r2SCAN+rVV10 gives FeIn2Te4 (#82) a ratio of bulk to shear moduli (K/G) of 1.93, a longitudinal sound velocity of 2.98 km s⁻¹, a shear sound velocity of 1.65 km s⁻¹, a mean sound velocity v_m of 1.84 km s⁻¹, a Debye temp. of 170 K and a minimum phonon thermal conductivity of 0.34 W/(m·K).